Calculated properties

According to r²SCAN, PtPd₉Y₂ (P4/mmm, No. 123) has an unscreened plasma frequency of 3.50 eV, a √⟨v_F²⟩ of 3.34 ×10⁵ m/s, a ρ0λ product of 17.5 ×10⁻¹⁶ Ω m², a minimum plasma energy ħω_p of 2.19 eV, an ωp,max of 4.00 eV and a ρλ product along the best axis of 14.2 ×10⁻¹⁶ Ω m².
According to r²SCAN, CdLaK₂F₈ (Pmmm, No. 47) has an occupation n_3p per K atom of 6.0, a band center ε_3p − E_VBM of occupied K states of -9.52 eV, an occupation n_5d per La atom of 0.9, a band center ε_5d − E_VBM of occupied La states of -1.80 eV, an occupation n_4f per La atom of 0.2 and a band center ε_4f − E_VBM of occupied La states of -1.03 eV.
At the r2SCAN+U level, Ba₂VO₉P₂ (C2/c, No. 15) shows a magnetic moment at the V site of 0.71 μB.
At the r²SCAN level, Al₄Y₃Ge₂ (C2/m, No. 12) shows an unscreened plasma frequency of 3.59 eV, a √⟨v_F²⟩ of 6.07 ×10⁵ m/s, a ρ0λ product of 24.6 ×10⁻¹⁶ Ω m², a minimum plasma energy ħω_p of 3.08 eV, an ωp,max of 3.98 eV and a ρλ product along the best axis of 21.4 ×10⁻¹⁶ Ω m².
According to r2SCAN shifted to the HSE06 gap, NiCN₂ (nickel carbodiimide) (P6₃/mmc, No. 194) has an index of refraction at 589 nm for light polarized perpendicular to the c-axis of 2.04 and a refractive index at 589 nm for light polarized along c of 3.46.
At the r2SCAN+rVV10 level, Ba₂SiSe₄ (P2₁/c, No. 14) shows a calculated band-gap energy of 2.65 eV.
At the r²SCAN level, L10 NiCo (remark: metallic, and in good metals electrons carry most of the heat) shows an electronic contribution to the thermal conductivity (WF law, PBEsol, 300 K) of 390 W m-1 K-1, a K/G of 2.47, a longitudinal wave velocity of 6.13 km/s, a transverse speed of sound of 3.14 km/s, a vm of 3.52 km/s, a ΘD of 477 K and a minimum phonon thermal conductivity of 1.4 W m-1 K-1.
According to r²SCAN, Sn₂In₇Ca₂ (C2/m, No. 12) has a width of the hyperbolic frequency range of 0.00 eV and an avg. Im ε_inter for λ from 800 to 2500 nm of 77.
According to r²SCAN, Al₆AuBa₂Si₄ (R-3m, No. 166) has a bulk modulus K of 68 GPa.
At the r²SCAN level, KOH (potassium hydroxide) (Cmc2₁, No. 36) shows a r2SCAN band gap without spin-orbit coupling of 4.56 eV.
At the r2SCAN+rVV10 level, C₁₀H₂₀N₂NiS₄ (P2₁/c, No. 14) shows a formation energy from the elements of -0.15 eV/atom.
At the r²SCAN level, NpHfN2Te (P21/m) shows an energy separation to the next valence band of the same spin of 0.27 eV.
According to r²SCAN, Pt₂Nb₅Ta (P-4m2, No. 115) has a main component Vzz of the EFG tensor at Ta of 9.54 ×10²¹ V/m², a (Vxx − Vyy)/Vzz at the Ta site of 0.00, an absolute value of eQV_zz/h at the tantalum nucleus of 731 MHz and a highest nuclear quadrupole resonance frequency of tantalum of 157 MHz.
At the r²SCAN level, Zn₆PdSc₂ (C2/m, No. 12) shows an avg. Bader charge (Sc) of 1.56 e, an avg. Bader charge (Pd) of -1.20 e and an avg. Bader charge (Zn) of -0.32 e.
At the r²SCAN level, La2MgCu4Ga3 (P-4m2) shows a La 5d projected DOS at the Fermi level (states/eV per La atom) of 1.30, a La 4f projected DOS at the Fermi level (states/eV per La atom) of 0.090, a Cu 3d projected DOS at the Fermi level (states/eV per Cu atom) of 0.14, a Ga 4s projected DOS at the Fermi level (states/eV per Ga atom) of 0.036 and a Ga 4p projected DOS at the Fermi level (states/eV per Ga atom) of 0.74.
At the r²SCAN level, FePt3 (P63/mmc) shows an interband contribution to ε2 at 0.5 eV of 78, an interband contribution to ε2 at 0.75 eV of 42, an interband contribution to ε2 at 1 eV of 28, an interband contribution to ε2 at 1.25 eV of 27, an interband contribution to ε2 at 1.5 eV of 35 and an interband contribution to ε2 at 2 eV of 41.
At the r²SCAN level, Rh₃Zr₇ (P6₃mc, No. 186) shows an avg. Bader charge (Zr) of 1.03 e and an avg. Bader charge (Rh) of -2.41 e.
At the r2SCAN+rVV10 level, GaYTl₂Br₆ (R3, No. 146) shows an energy spacing of the two uppermost valence bands of 0.78 eV.
At the r²SCAN level, zeta-Cu₁₀Sb₃ shows a Cu 3d projected DOS at the Fermi level (states/eV per Cu atom) of 0.069, a Sb 5s projected DOS at the Fermi level (states/eV per Sb atom) of 0.044 and a Sb 5p projected DOS at the Fermi level (states/eV per Sb atom) of 0.36.
According to r²SCAN, Co₅Fe (Cmmm, No. 65) has an avg. Bader charge (Fe) of 0.29 e and an avg. Bader charge (Co) of -0.06 e.
At the r²SCAN level, PdRh₃Ba₂Sb₄ (P-4m2, No. 115) shows an avg. Bader charge (Ba) of 1.27 e, an avg. Bader charge (Rh) of -0.71 e, an avg. Bader charge (Pd) of -0.51 e and an avg. Bader charge (Sb) of 0.02 e.
At the r2SCAN+U level, PuZrF7 (P21) shows an average Bader volume per Pu atom of 17.8 Å3, an average Bader volume per Zr atom of 9.9 Å3 and an average Bader volume per F atom of 16.3 Å3.
According to r²SCAN, AlFeTa₄ (P4/mcc, No. 124) has a resistivity–mean free path product along the worst axis of 32.6 ×10⁻¹⁶ Ω m².
At the r²SCAN level, AlAgTa (P2₁/m, No. 11) shows an avg. Bader charge (Ta) of 0.07 e, an avg. Bader charge (Ag) of -0.58 e and an avg. Bader charge (Al) of 0.52 e.
At the r2SCAN+U level, Fe₂ZnAc₃O₉ (P-3m1, No. 164) shows a total magnetic moment per atom of 0.60 Bohr magnetons per atom.
At the r²SCAN level, Mg14CoNi (Amm2) shows a distance between the nearest magnesium and nickel atoms of 2.66 Å, a distance between the nearest magnesium and cobalt atoms of 2.73 Å and a nearest-neighbour Mg–Mg distance of 2.92 Å.
At the r²SCAN level, PdNi₂P (Cmcm, No. 63) shows an occupation n_3d per Ni atom of 8.9, a centroid of the occupied Ni 3d PDOS (EF = 0) of -2.13 eV, an occupation n_4d per Pd atom of 9.2, a centroid of the occupied Pd 4d PDOS (EF = 0) of -3.42 eV, an occupation n_3p per P atom of 3.7 and a centroid of the occupied P 3p PDOS (EF = 0) of -5.95 eV.
According to r²SCAN, Hf4Ru5Ga (P4/mmm) has an occupation n_5d per Hf atom of 2.8, a centroid of the occupied Hf 5d PDOS (EF = 0) of -2.86 eV, an occupation n_4d per Ru atom of 7.4, a centroid of the occupied Ru 4d PDOS (EF = 0) of -2.52 eV, an occupation n_4s per Ga atom of 1.0 and a centroid of the occupied Ga 4s PDOS (EF = 0) of -7.28 eV.
According to r²SCAN, Tb4Co3Ga16 (P4/mmm) has a lightness in the CIE L*a*b* color space of 80, an a* of 0.00, a CIE b* of 0.00 and a CIELAB chroma C* of 0.00.
At the r²SCAN level, Cr₂LaTlO₈ (P4/nnc, No. 126) shows an ab-plane effective electron mass of 3.4 m_e and an electron effective mass along the c axis of 3.2 m_e.
According to r²SCAN, AuCu3-type ScIn3 (Pm-3m) has a main component Vzz of the EFG tensor at Sc of 0.00 ×10²¹ V/m², a main component Vzz of the EFG tensor at In of 10.5 ×10²¹ V/m², a (Vxx − Vyy)/Vzz at the In site of 0.00, an absolute value of eQV_zz/h at the indium nucleus of 196 MHz and a highest nuclear quadrupole resonance frequency of indium of 32.7 MHz.
At the r²SCAN level, LaC (C2/m) shows an avg. Bader charge (La) of 1.32 e and an avg. Bader charge (C) of -1.32 e.